DFT results

| compound | symmetry | functional | result | experiment |
|---|---|---|---|---|
| hexagonal K₂MnF₆ | - | r²SCAN+U | density 3.18 g/cm³; energy above competing phases -62 meV/atom | density 3.1 g/cm³ (hexagonal, X-ray diffraction) |
| CsRbCd3Te4 | Ima2 | r²SCAN+rVV10 | density 5.31 g/cm³; energy above competing phases 3 meV/atom; cohesive energy 2.58 eV/atom | - |
| Bi₆PoTe₂ | No. 164 | r²SCAN+D4 | density 9.08 g/cm³; energy above competing phases 82 meV/atom | - |
| K₂RuSn₄ | No. 140 | DFT-r2SCAN | density 4.25 g/cm³; cohesive energy 3.22 eV/atom; states at Fermi level 0.553 per eV per atom | - |
| ScB | No. 63 | r²SCAN+rVV10 | density 3.47 g/cm³; cohesive energy 5.85 eV/atom; states at Fermi level 0.501 per eV per atom | - |
| Ni₉In₇Ga₂ | No. 189 | DFT-r2SCAN | density 8.33 g/cm³; energy above competing phases 15 meV/atom; cohesive energy 3.82 eV/atom; states at Fermi level 0.43 per eV per atom | - |
| Cs₄Hg₃ZnIn₄Te₁₂ | No. 15 | DFT-r2SCAN | density 5.41 g/cm³; energy above competing phases -2 meV/atom; cohesive energy 2.49 eV/atom | - |
| Cu4Se5S | Pmmn | DFT-r2SCAN | density 5.86 g/cm³; energy above competing phases 71 meV/atom; cohesive energy 3.23 eV/atom; states at Fermi level 0.64 per eV per atom | - |
| In₃Se₄ | No. 166 | DFT-r2SCAN | density 6.00 g/cm³; energy above competing phases 37 meV/atom; cohesive energy 3.12 eV/atom; states at Fermi level 0.14 per eV per atom | - |
| ordered Hg₀.₅Zn₀.₅Te | No. 33 | DFT-r2SCAN | density 6.81 g/cm³; energy above competing phases 10 meV/atom; cohesive energy 1.99 eV/atom | - |
| Li₂Ni₃TiO₈ | No. 19 | r²SCAN+U | density 4.51 g/cm³; energy above competing phases 38 meV/atom | - |
| ScNbTe₃ | No. 160 | DFT-PBEsol | density 6.60 g/cm³; energy above competing phases 178 meV/atom; states at Fermi level 0.46 per eV per atom | - |
| MnCo₂Al₃ | No. 164 | DFT-r2SCAN | density 5.72 g/cm³; cohesive energy 4.31 eV/atom; states at Fermi level 0.343 per eV per atom | - |
| Na₂Ni₃O₇ | No. 2 | r²SCAN+U+rVV10 | density 4.37 g/cm³; energy above competing phases 52 meV/atom | - |
| LuBN₂ | No. 4 | DFT-r2SCAN | density 7.93 g/cm³; energy above competing phases 148 meV/atom; cohesive energy 6.60 eV/atom | - |
| MoC | No. 221 | DFT-r2SCAN | density 7.26 g/cm³; energy above competing phases 876 meV/atom; cohesive energy 5.91 eV/atom; states at Fermi level 0.64 per eV per atom | MoC (phase not stated): density 9159 kg/m³, or 9.159 g/cm³ |
| In₃Te | No. 166 | r²SCAN+rVV10 | density 6.81 g/cm³; energy above competing phases 48 meV/atom; cohesive energy 2.78 eV/atom; states at Fermi level 0.38 per eV per atom | - |
| NaTl2BiF6 | P21/c | DFT-r2SCAN | density 7.01 g/cm³; energy above competing phases 33 meV/atom; cohesive energy 3.66 eV/atom | - |
| Ni₅Ge₃ | No. 8 | DFT-r2SCAN | density 8.64 g/cm³; energy above competing phases 36 meV/atom; cohesive energy 4.60 eV/atom; states at Fermi level 0.52 per eV per atom | - |
| Ba₂LaNbO₆ | No. 14 | DFT-r2SCAN | density 6.18 g/cm³; energy above competing phases -16 meV/atom; cohesive energy 6.44 eV/atom | - |
| MnFeNi6 | P4/mmm | DFT-r2SCAN | density 8.74 g/cm³; energy above competing phases -2 meV/atom; cohesive energy 4.64 eV/atom; states at Fermi level 0.42 per eV per atom | - |
| Li₂Pd₂H₃ | No. 123 | DFT-r2SCAN | density 6.14 g/cm³; energy above competing phases 48 meV/atom; cohesive energy 2.98 eV/atom; states at Fermi level 0.16 per eV per atom | - |
| MgRh₃Zn₂ | No. 164 | DFT-r2SCAN | density 9.36 g/cm³; cohesive energy 3.95 eV/atom; states at Fermi level 0.482 per eV per atom | - |
| Ti₅VGe₁₂ | No. 22 | DFT-r2SCAN | density 6.88 g/cm³; energy above competing phases 72 meV/atom; cohesive energy 4.49 eV/atom; states at Fermi level 0.27 per eV per atom | - |
| Co₇As | No. 187 | DFT-r2SCAN | density 9.13 g/cm³; energy above competing phases 124 meV/atom; cohesive energy 4.42 eV/atom; states at Fermi level 0.82 per eV per atom | - |
| ThFeCoSi₂ | No. 119 | DFT-PBEsol | density 8.80 g/cm³; energy above competing phases -5 meV/atom; states at Fermi level 0.50 per eV per atom | - |
| 2H-MoS2 | P63/mmc | rev-vdW-DF2 | density 4.90 g/cm³; energy above competing phases 5 meV/atom | density 4.9982 g/cm³ (molybdenite, 299 K, X-ray diffraction) |
| VTcN₄H₄ | No. 6 | r²SCAN+rVV10 | density 4.47 g/cm³; energy above competing phases 149 meV/atom; cohesive energy 4.41 eV/atom; states at Fermi level 0.09 per eV per atom | - |
| SrPt₃Si | No. 99 | DFT-PBEsol | density 12.72 g/cm³; energy above competing phases -1 meV/atom; states at Fermi level 0.19 per eV per atom | - |
| TaMo₂O₆ | No. 102 | r²SCAN+U | density 7.30 g/cm³; energy above competing phases 16 meV/atom | - |
| CuAlO₂ | No. 33 | DFT-r2SCAN | density 4.63 g/cm³; energy above competing phases 201 meV/atom; cohesive energy 5.38 eV/atom | CuAlO2 (rhombohedral, R-3m): density 5.104 g/cm³ (X-ray) |
| ordered RbBr₀.₅Cl₂.₅ | No. 11 | r²SCAN+rVV10 | density 3.00 g/cm³; energy above competing phases -7 meV/atom; cohesive energy 2.51 eV/atom | - |